DFT results

* gaseous TaCp(CO)4: PBE0-D3(BJ) shortest Ta-C distance (centre to ligand) 2.062 Å, longest Ta-C distance (centre to ligand) 2.434 Å, intrinsic atomic orbital charge on the central Ta 0.46 e, Bader charge on the central Ta 1.80 e
* gaseous Ta(allyl)Cl4⁻, doublet, anion of: (allyl)tetrachlorotantalum: ωB97X-D3(BJ) shortest Ta-C distance (center to ligand) 2.336 Å, longest Ta-C distance (center to ligand) 2.353 Å, shortest Ta-Cl distance (center to ligand) 2.375 Å, longest Ta-Cl distance (center to ligand) 2.441 Å, smallest Cl-Ta-Cl angle 88 degrees, largest Cl-Ta-Cl angle 176 degrees